Computed values

GeSc2Se2Te2 (R3m), at 3 GPa / PBE+D3(BJ) / (V − V0)/V0 -8.550 %